Relaxed structures from a DFT study of Au on Mg's site in MgZn3Se4 (P-43m)

They can include metastable forms and reference structures, such as a clean host or a free molecule. Learned potentials proposed many of the starting structures, and made any amorphous part.

A periodic cell (AuMg5Se24Zn18, charge +2, net moment 3 μB), relaxed in HSE06:
48
Lattice="-5.7376 -5.7376 5.7376 -5.7376 5.7376 5.7376 -5.7376 0 -11.4751" pbc="T T T"
Se -7.217 1.485 -7.184
Zn -8.57 -2.84 -5.798
Mg -5.743 0.003 -5.709
Zn -8.59 2.863 -5.665
Se -10.012 -4.275 -4.285
Se -7.221 -1.486 -4.273
Se -10.005 1.453 -4.276
Zn -2.903 -0.068 -2.897
Zn -8.593 -0.006 -2.861
Zn -11.39 2.868 -2.86
Zn -5.737 2.852 -2.858
Zn -11.524 -2.846 -2.843
Se -7.216 -4.275 -1.493
Se -9.997 -1.494 -1.486
Se -4.302 -1.457 -1.462
Se -12.92 1.491 -1.494
Se -7.205 1.464 -1.465
Se -10.014 4.292 -1.449
Zn -8.604 -2.89 -0.004
Mg -11.448 0.004 -0.023
Mg -5.763 0.005 0.018
Zn -8.605 2.856 -0.005
Se -7.197 4.291 1.443
Se -9.992 -4.274 1.486
Se -12.908 -1.457 1.456
Se -7.21 -1.496 1.48
Se -1.462 -1.451 1.458
Se -10.003 1.464 1.458
Se -4.29 1.491 1.489
Zn -5.684 -2.846 2.835
Zn -14.306 -0.069 2.89
Zn -8.616 -0.006 2.853
Zn -2.89 0.064 2.89
Zn -11.473 2.852 2.851
Zn -5.819 2.869 2.852
Se -7.195 -4.275 4.277
Se -9.989 -1.485 4.266
Se -4.26 -1.457 4.255
Se -7.204 1.453 4.269
Au -5.739 -5.726 5.74
Mg -11.466 0.002 5.704
Mg -5.738 0.003 5.736
Zn -8.619 2.863 5.657
Zn -8.638 -2.842 5.787
Se -7.215 -1.457 7.216
Se -9.993 1.484 7.178
Zn -8.581 0.067 8.577
Se -10.016 -1.443 10.015

A periodic cell (AuMg5Se24Zn18, charge +1, net moment 2 μB), relaxed in HSE06:
48
Lattice="-5.7376 -5.7376 5.7376 -5.7376 5.7376 5.7376 -5.7376 0 -11.4751" pbc="T T T"
Se -7.211 1.484 -7.178
Zn -8.604 -2.881 -5.787
Mg -5.746 0 -5.71
Zn -8.587 2.906 -5.711
Se -10.046 -4.32 -4.317
Se -12.908 -1.47 -4.303
Se -7.239 -1.491 -4.282
Se -10.011 1.509 -4.28
Zn -11.512 -2.886 -2.874
Zn -8.614 0.008 -2.882
Zn -2.882 -0.045 -2.875
Zn -11.445 2.919 -2.874
Zn -5.731 2.86 -2.853
Se -15.639 -1.409 -1.559
Se -7.221 -4.272 -1.493
Se -10.005 -1.497 -1.501
Se -4.306 -1.455 -1.472
Se -12.913 1.493 -1.497
Se -7.209 1.458 -1.468
Se -10.009 4.291 -1.448
Zn -8.606 -2.877 -0.003
Mg -11.452 0.001 -0.028
Mg -5.762 -0.004 0.024
Zn -8.604 2.86 -0.003
Se -7.202 4.293 1.445
Se -9.992 -4.272 1.488
Se -12.907 -1.453 1.466
Se -7.208 -1.502 1.5
Se -1.56 -1.391 1.542
Se -10 1.459 1.463
Se -4.299 1.489 1.486
Zn -11.48 2.858 2.847
Zn -5.697 -2.888 2.872
Zn -14.33 -0.046 2.871
Zn -8.597 0.008 2.878
Zn -2.946 0.069 2.947
Zn -5.765 2.914 2.861
Se -7.172 -4.32 4.318
Se -9.977 -1.485 4.278
Se -4.299 -1.468 4.294
Se -7.199 1.509 4.274
Mg -11.465 0.006 5.708
Mg -5.735 0.041 5.734
Zn -8.616 2.912 5.705
Au -5.726 5.5 5.722
Zn -8.611 -2.878 5.779
Se -9.994 1.488 7.175
Zn -8.521 0.065 8.517

A periodic cell (AuMg5Se24Zn18, charge -1), relaxed in HSE06 with forces of up to 0.17 eV/Å left:
48
Lattice="-5.7376 -5.7376 5.7376 -5.7376 5.7376 5.7376 -5.7376 0 -11.4751" pbc="T T T"
Se -7.201 1.444 -7.228
Mg -5.742 -0.01 -5.768
Zn -8.625 2.86 -5.782
Zn -8.641 -2.895 -5.726
Se -10.011 -4.27 -4.269
Se -7.201 -1.46 -4.285
Se -10.019 1.465 -4.28
Zn -11.467 -2.892 -2.901
Zn -5.751 -2.867 -2.867
Zn -8.62 -0.008 -2.883
Zn -2.862 0.014 -2.86
Zn -11.523 2.862 -2.892
Se -7.208 -4.278 -1.458
Se -10.03 -1.453 -1.462
Se -4.268 -1.479 -1.472
Se -12.962 1.446 -1.458
Se -7.209 1.462 -1.477
Se -10.019 4.252 -1.487
Zn -8.618 -2.862 -0.008
Mg -11.503 -0.005 0.004
Mg -5.733 -0.007 -0.02
Zn -8.617 2.868 -0.009
Se -10.03 -4.277 1.442
Se -7.208 -1.454 1.448
Se -4.27 1.443 1.441
Se -12.967 -1.477 1.457
Se -10.026 1.463 1.459
Se -7.216 4.253 1.472
Zn -14.376 0.014 2.844
Zn -2.862 -0.042 2.841
Zn -11.484 -2.865 2.851
Zn -5.764 -2.891 2.883
Zn -8.614 -0.005 2.867
Zn -5.713 2.858 2.871
Se -7.227 -4.265 4.249
Se -4.267 4.243 4.248
Se -10.033 -1.458 4.27
Se -4.291 -1.474 4.275
Se -7.215 1.464 4.266
Zn -8.594 -2.892 5.711
Mg -5.746 -0.004 5.729
Au -5.739 5.725 5.707
Mg -11.494 -0.008 5.752
Zn -8.603 2.864 5.769
Se -7.201 -1.474 7.182
Se -10.031 1.445 7.21
Se -7.217 4.253 7.2
Zn -8.628 -0.038 8.614

A periodic cell (AuMg5Se24Zn18, net moment 1 μB), relaxed in HSE06:
48
Lattice="-5.7376 -5.7376 5.7376 -5.7376 5.7376 5.7376 -5.7376 0 -11.4751" pbc="T T T"
Se -7.246 1.477 -7.2
Mg -5.787 -0.014 -5.758
Zn -8.639 -2.94 -5.746
Zn -8.628 2.927 -5.748
Se -7.243 -1.495 -4.294
Se -10.028 1.5 -4.296
Se -9.979 -4.366 -4.231
Zn -11.478 -2.931 -2.893
Zn -8.632 0 -2.9
Zn -2.936 -0.039 -2.937
Zn -11.481 2.923 -2.899
Zn -5.738 2.859 -2.874
Se -10.023 -1.485 -1.498
Se -4.31 -1.463 -1.482
Se -7.217 1.449 -1.485
Se -12.923 1.476 -1.501
Se -10.017 4.267 -1.454
Se -7.186 -4.276 -1.442
Zn -8.619 -2.868 -0.01
Mg -11.472 -0.003 -0.026
Mg -5.769 -0.01 0.008
Zn -8.615 2.843 -0.011
Se -10.051 -4.277 1.424
Se -7.216 4.267 1.435
Se -12.926 -1.463 1.462
Se -7.215 -1.491 1.485
Se -1.528 -1.378 1.503
Se -10.016 1.451 1.465
Se -4.312 1.469 1.474
Zn -5.755 -2.939 2.877
Zn -14.3 -0.036 2.916
Zn -8.604 0 2.882
Zn -2.953 0.014 2.92
Zn -11.497 2.856 2.853
Zn -5.745 2.921 2.874
Se -7.262 -4.37 4.22
Se -9.996 -1.491 4.275
Se -4.318 -1.514 4.294
Se -7.203 1.5 4.274
Zn -8.6 -2.938 5.725
Mg -11.449 -0.009 5.74
Mg -5.748 0.011 5.726
Zn -8.602 2.927 5.721
Au -5.743 5.715 5.724
Se -7.175 -1.514 7.156
Se -9.983 1.48 7.181
Zn -8.541 0.007 8.532
Se -9.964 -1.389 9.944

A periodic cell (AuMg5Se24Zn18, charge +3, net moment 2 μB), relaxed in HSE06:
48
Lattice="-5.7376 -5.7376 5.7376 -5.7376 5.7376 5.7376 -5.7376 0 -11.4751" pbc="T T T"
Se -7.247 1.504 -7.169
Zn -8.571 -2.881 -5.798
Mg -5.781 -0.005 -5.706
Zn -8.595 2.916 -5.654
Se -9.992 -4.366 -4.259
Se -12.929 -1.499 -4.279
Se -7.247 -1.514 -4.269
Se -10.016 1.488 -4.289
Zn -2.956 -0.097 -2.953
Zn -14.254 0.083 -2.954
Zn -8.607 -0.001 -2.877
Zn -5.737 2.844 -2.854
Zn -11.376 2.915 -2.872
Zn -11.519 -2.886 -2.843
Se -7.197 -4.27 -1.473
Se -9.992 -1.514 -1.504
Se -4.327 -1.445 -1.464
Se -15.732 -1.346 -1.475
Se -12.899 1.505 -1.52
Se -7.214 1.453 -1.476
Se -10.012 4.302 -1.428
Zn -8.606 -2.891 -0.003
Mg -11.422 0.008 -0.036
Mg -5.787 0.004 0.032
Zn -8.602 2.84 -0.008
Se -7.197 4.302 1.422
Se -10.015 -4.273 1.465
Se -7.216 -1.518 1.502
Se -12.882 -1.443 1.457
Se -1.486 -1.35 1.473
Se -9.989 1.456 1.469
Se -4.314 1.501 1.51
Zn -5.692 -2.889 2.838
Zn -11.47 2.842 2.845
Zn -14.251 -0.096 2.943
Zn -8.602 -0.002 2.869
Zn -2.952 0.086 2.945
Zn -5.829 2.912 2.859
Se -7.226 -4.369 4.259
Se -9.966 -1.507 4.264
Se -4.283 -1.5 4.273
Se -7.191 1.486 4.281
Zn -8.608 2.915 5.643
Au -5.742 -5.713 5.742
Mg -11.431 -0.002 5.699
Mg -5.736 0.007 5.737
Zn -8.64 -2.881 5.788
Se -9.961 1.506 7.168

A periodic cell (AuMg5Se24Zn18, charge +1), relaxed in HSE06:
48
Lattice="-5.7376 -5.7376 5.7376 -5.7376 5.7376 5.7376 -5.7376 0 -11.4751" pbc="T T T"
Se -7.272 1.518 -7.172
Zn -8.616 -2.959 -5.758
Mg -5.809 -0.006 -5.738
Zn -8.615 2.985 -5.702
Se -12.885 -1.536 -4.325
Se -7.261 -1.517 -4.287
Se -10.024 1.538 -4.298
Se -9.947 -4.446 -4.207
Zn -2.978 -0.075 -2.987
Zn -14.199 0.059 -2.997
Zn -11.477 -2.954 -2.879
Zn -8.627 0.011 -2.903
Zn -5.724 2.852 -2.856
Zn -11.435 2.975 -2.891
Se -10.004 -1.508 -1.519
Se -4.329 -1.444 -1.482
Se -7.213 1.445 -1.483
Se -12.885 1.508 -1.524
Se -7.161 -4.268 -1.428
Se -10.005 4.287 -1.417
Zn -8.607 -2.872 -0.003
Mg -11.435 0.003 -0.039
Mg -5.778 -0.002 0.036
Zn -8.604 2.828 -0.004
Se -10.051 -4.27 1.423
Se -7.206 4.287 1.411
Se -7.208 -1.512 1.516
Se -12.882 -1.443 1.478
Se -1.544 -1.27 1.539
Se -9.995 1.446 1.478
Se -4.327 1.507 1.513
Zn -11.486 2.85 2.85
Zn -5.73 -2.955 2.873
Zn -8.584 0.011 2.898
Zn -5.773 2.974 2.88
Zn -14.233 -0.074 2.981
Zn -3.009 0.068 2.989
Se -7.267 -4.447 4.203
Se -9.952 -1.512 4.283
Se -4.322 -1.535 4.316
Se -7.184 1.537 4.291
Zn -8.594 -2.957 5.747
Mg -11.403 -0.002 5.735
Mg -5.736 0.029 5.734
Zn -8.589 2.986 5.694
Au -5.735 5.714 5.733
Se -9.933 1.519 7.168
Se -9.926 -1.279 9.928

A periodic cell (AuMg5Se24Zn18, charge +3, net moment 2 μB), relaxed in DD-RSH-CAM:
48
Lattice="-5.7376 -5.7376 5.7376 -5.7376 5.7376 5.7376 -5.7376 0 -11.4751" pbc="T T T"
Se -7.238 1.496 -7.158
Zn -8.564 -2.876 -5.802
Mg -5.781 -0.006 -5.699
Zn -8.589 2.909 -5.644
Se -9.988 -4.361 -4.251
Se -12.922 -1.494 -4.287
Se -7.242 -1.507 -4.271
Se -10.023 1.474 -4.297
Zn -2.965 -0.107 -2.962
Zn -14.246 0.092 -2.963
Zn -8.606 0.004 -2.876
Zn -5.739 2.845 -2.852
Zn -11.364 2.908 -2.868
Zn -11.524 -2.879 -2.834
Se -7.19 -4.272 -1.467
Se -9.995 -1.505 -1.499
Se -15.726 -1.355 -1.48
Se -4.339 -1.436 -1.454
Se -7.208 1.447 -1.468
Se -12.887 1.498 -1.512
Se -10.022 4.311 -1.416
Zn -8.606 -2.89 -0.003
Mg -11.416 0.008 -0.036
Mg -5.793 0.004 0.033
Zn -8.602 2.84 -0.008
Se -12.87 -1.434 1.447
Se -7.187 4.311 1.41
Se -10.023 -4.275 1.459
Se -7.214 -1.51 1.496
Se -1.491 -1.359 1.48
Se -9.995 1.451 1.46
Se -4.325 1.493 1.502
Zn -5.687 -2.882 2.83
Zn -11.468 2.842 2.844
Zn -8.603 0.003 2.869
Zn -5.838 2.905 2.853
Zn -14.243 -0.106 2.951
Zn -2.96 0.096 2.953
Se -7.233 -4.364 4.253
Se -9.972 -1.499 4.266
Se -4.29 -1.496 4.281
Se -7.182 1.473 4.289
Zn -8.613 2.909 5.632
Au -5.744 -5.716 5.745
Mg -11.432 -0.003 5.692
Mg -5.736 0.006 5.737
Zn -8.648 -2.874 5.793
Se -9.969 1.498 7.157

A periodic cell (AuMg5Se24Zn18, charge +2, net moment 3 μB), relaxed in DD-RSH-CAM:
48
Lattice="-5.7376 -5.7376 5.7376 -5.7376 5.7376 5.7376 -5.7376 0 -11.4751" pbc="T T T"
Se -7.21 1.477 -7.174
Zn -8.561 -2.834 -5.803
Mg -5.743 0.003 -5.704
Zn -8.583 2.856 -5.656
Se -10.004 -4.268 -4.276
Se -7.215 -1.479 -4.276
Se -10.012 1.441 -4.282
Zn -2.911 -0.075 -2.905
Zn -8.591 -0.003 -2.86
Zn -11.38 2.862 -2.853
Zn -5.737 2.852 -2.858
Zn -11.529 -2.84 -2.835
Se -7.209 -4.278 -1.487
Se -10.001 -1.487 -1.48
Se -4.313 -1.449 -1.454
Se -12.91 1.483 -1.488
Se -7.199 1.459 -1.458
Se -10.021 4.3 -1.437
Zn -8.604 -2.89 -0.004
Mg -11.444 0.004 -0.023
Mg -5.767 0.004 0.018
Zn -8.605 2.856 -0.005
Se -12.897 -1.449 1.448
Se -7.19 4.299 1.43
Se -9.999 -4.277 1.48
Se -7.207 -1.489 1.474
Se -1.47 -1.462 1.466
Se -10.01 1.459 1.451
Se -4.3 1.484 1.483
Zn -5.677 -2.839 2.826
Zn -5.829 2.863 2.846
Zn -14.298 -0.075 2.897
Zn -8.617 -0.003 2.852
Zn -2.896 0.073 2.896
Zn -11.472 2.852 2.85
Se -7.203 -4.269 4.268
Se -9.995 -1.478 4.269
Se -4.266 -1.45 4.262
Se -7.197 1.441 4.275
Zn -8.626 2.856 5.647
Au -5.74 -5.728 5.74
Mg -11.466 0.003 5.699
Mg -5.738 0.002 5.736
Zn -8.646 -2.837 5.793
Se -7.209 -1.451 7.209
Se -10 1.476 7.168
Zn -8.575 0.076 8.57
Se -10.009 -1.452 10.008

A periodic cell (AuMg5Se24Zn18, charge +1, net moment 2 μB), relaxed in DD-RSH-CAM with forces of up to 0.13 eV/Å left:
48
Lattice="-5.7376 -5.7376 5.7376 -5.7376 5.7376 5.7376 -5.7376 0 -11.4751" pbc="T T T"
Se -7.202 1.471 -7.167
Zn -8.601 -2.88 -5.793
Mg -5.746 -0.003 -5.709
Zn -8.59 2.906 -5.714
Se -10.05 -4.324 -4.321
Se -12.897 -1.461 -4.313
Se -7.233 -1.485 -4.288
Se -10.019 1.502 -4.288
Zn -11.519 -2.885 -2.87
Zn -8.614 0.011 -2.883
Zn -2.884 -0.048 -2.878
Zn -11.447 2.919 -2.876
Zn -5.734 2.86 -2.853
Se -15.647 -1.397 -1.551
Se -7.213 -4.277 -1.487
Se -10.011 -1.491 -1.496
Se -4.312 -1.448 -1.461
Se -7.201 1.449 -1.458
Se -12.903 1.482 -1.489
Se -10.019 4.297 -1.44
Zn -8.607 -2.877 -0.003
Mg -11.451 0 -0.029
Mg -5.764 -0.006 0.024
Zn -8.604 2.861 -0.003
Se -7.191 4.299 1.437
Se -10 -4.278 1.482
Se -7.201 -1.497 1.495
Se -12.901 -1.446 1.455
Se -1.553 -1.379 1.535
Se -10.007 1.45 1.454
Se -4.31 1.478 1.477
Zn -11.476 2.859 2.847
Zn -5.69 -2.888 2.87
Zn -14.328 -0.05 2.874
Zn -8.597 0.01 2.878
Zn -2.947 0.072 2.948
Zn -5.762 2.914 2.864
Se -7.168 -4.323 4.323
Se -9.983 -1.48 4.284
Se -4.307 -1.459 4.303
Se -7.191 1.503 4.282
Mg -11.466 0.004 5.707
Mg -5.735 0.045 5.733
Zn -8.614 2.913 5.707
Au -5.726 5.5 5.723
Zn -8.614 -2.876 5.786
Se -10.003 1.476 7.165
Zn -8.521 0.067 8.516

A periodic cell (AuMg5Se24Zn18, charge -1), relaxed in DD-RSH-CAM:
48
Lattice="-5.7376 -5.7376 5.7376 -5.7376 5.7376 5.7376 -5.7376 0 -11.4751" pbc="T T T"
Se -7.195 1.443 -7.216
Mg -5.744 -0.013 -5.761
Zn -8.618 2.861 -5.774
Zn -8.634 -2.891 -5.727
Se -10.001 -4.257 -4.254
Se -7.198 -1.459 -4.28
Se -10.023 1.455 -4.287
Zn -11.47 -2.882 -2.893
Zn -5.749 -2.87 -2.866
Zn -8.618 -0.003 -2.882
Zn -2.869 0.006 -2.865
Zn -11.511 2.865 -2.889
Zn -5.745 2.867 -2.886
Se -7.204 -4.281 -1.454
Se -10.022 -1.451 -1.459
Se -4.282 -1.474 -1.47
Se -12.952 1.445 -1.459
Se -7.202 1.456 -1.469
Se -10.019 4.261 -1.473
Zn -8.617 -2.867 -0.006
Mg -11.499 -0.007 0
Mg -5.736 -0.008 -0.016
Zn -8.616 2.864 -0.008
Se -10.032 -4.285 1.439
Se -7.21 -1.452 1.444
Se -4.28 1.443 1.438
Se -12.953 -1.471 1.457
Se -10.03 1.455 1.456
Se -7.216 4.261 1.457
Zn -14.371 0.011 2.849
Zn -2.861 -0.035 2.842
Zn -5.763 -2.886 2.877
Zn -8.614 -0.005 2.867
Zn -5.723 2.862 2.862
Se -7.243 -4.253 4.237
Se -4.254 4.225 4.235
Se -10.041 -1.453 4.266
Se -4.29 -1.469 4.274
Se -7.208 1.456 4.267
Zn -8.603 -2.882 5.711
Mg -11.493 -0.009 5.747
Mg -5.747 -0.009 5.728
Au -5.739 5.717 5.705
Zn -8.609 2.862 5.758
Se -7.204 -1.467 7.183
Se -10.036 1.445 7.198
Se -7.233 4.235 7.213
Zn -8.632 -0.033 8.613

A periodic cell (AuMg5Se24Zn18, net moment 1 μB), relaxed in DD-RSH-CAM:
48
Lattice="-5.7376 -5.7376 5.7376 -5.7376 5.7376 5.7376 -5.7376 0 -11.4751" pbc="T T T"
Se -7.239 1.472 -7.191
Mg -5.787 -0.015 -5.757
Zn -8.636 -2.94 -5.746
Zn -8.626 2.927 -5.746
Se -7.237 -1.489 -4.3
Se -10.033 1.493 -4.302
Se -9.971 -4.368 -4.22
Zn -11.478 -2.929 -2.889
Zn -8.632 0.001 -2.9
Zn -2.945 -0.042 -2.946
Zn -11.478 2.923 -2.898
Zn -5.737 2.858 -2.872
Se -10.028 -1.477 -1.491
Se -4.32 -1.458 -1.477
Se -7.212 1.442 -1.48
Se -12.913 1.472 -1.495
Se -7.177 -4.279 -1.433
Se -10.023 4.272 -1.444
Zn -8.619 -2.868 -0.01
Mg -11.471 -0.003 -0.025
Mg -5.771 -0.011 0.007
Zn -8.615 2.84 -0.011
Se -10.06 -4.28 1.415
Se -7.209 4.272 1.426
Se -12.916 -1.458 1.456
Se -7.209 -1.485 1.479
Se -1.538 -1.376 1.512
Se -10.022 1.444 1.46
Se -4.323 1.464 1.466
Zn -5.756 -2.938 2.874
Zn -14.291 -0.039 2.924
Zn -8.604 0.001 2.881
Zn -2.962 0.022 2.928
Zn -11.497 2.856 2.851
Zn -5.747 2.92 2.872
Se -7.272 -4.372 4.211
Se -10.002 -1.484 4.281
Se -4.326 -1.511 4.302
Se -7.198 1.493 4.279
Zn -8.603 -2.937 5.726
Mg -11.448 -0.01 5.74
Mg -5.747 0.011 5.726
Zn -8.604 2.927 5.718
Au -5.743 5.711 5.724
Se -7.167 -1.51 7.148
Se -9.988 1.475 7.173
Zn -8.531 0.014 8.524
Se -9.953 -1.389 9.933

A periodic cell (AuMg5Se24Zn18, charge +1), relaxed in DD-RSH-CAM:
48
Lattice="-5.7376 -5.7376 5.7376 -5.7376 5.7376 5.7376 -5.7376 0 -11.4751" pbc="T T T"
Se -7.264 1.508 -7.163
Zn -8.62 -2.963 -5.757
Mg -5.81 -0.006 -5.737
Zn -8.62 2.984 -5.705
Se -7.256 -1.51 -4.296
Se -10.03 1.527 -4.306
Se -9.952 -4.462 -4.211
Zn -2.982 -0.075 -2.992
Zn -14.193 0.062 -3
Zn -11.478 -2.957 -2.882
Zn -8.627 0.011 -2.902
Zn -5.726 2.855 -2.855
Zn -11.436 2.975 -2.895
Se -10.013 -1.501 -1.514
Se -4.335 -1.436 -1.47
Se -7.205 1.438 -1.475
Se -12.875 1.502 -1.514
Se -7.151 -4.27 -1.419
Se -10.017 4.294 -1.41
Zn -8.607 -2.868 -0.003
Mg -11.434 0.003 -0.04
Mg -5.78 -0.002 0.035
Zn -8.604 2.831 -0.005
Se -10.062 -4.272 1.414
Se -7.194 4.294 1.404
Se -7.199 -1.504 1.512
Se -12.876 -1.436 1.465
Se -1.538 -1.255 1.535
Se -10.004 1.44 1.468
Se -4.338 1.5 1.502
Zn -11.483 2.854 2.849
Zn -5.729 -2.959 2.875
Zn -8.585 0.012 2.897
Zn -5.772 2.973 2.885
Zn -14.228 -0.074 2.985
Zn -3.014 0.073 2.992
Se -7.26 -4.463 4.207
Se -9.958 -1.506 4.292
Se -4.33 -1.529 4.325
Se -7.178 1.526 4.299
Zn -8.591 -2.962 5.746
Mg -11.402 -0.001 5.734
Mg -5.735 0.029 5.734
Zn -8.585 2.985 5.696
Au -5.736 5.711 5.734
Se -7.138 -1.531 7.139
Se -9.94 1.509 7.16
Se -9.932 -1.262 9.933
